DFT results

crystal	symmetry	theory	result
ζ-Nb₂O₅	-	r2SCAN meta-GGA	hole self-trapping energy 0.43 eV; separation between the STH level and the top of the valence band 1.44 eV
NaCuI2	P3m1	r2SCAN meta-GGA	compression modulus 23 GPa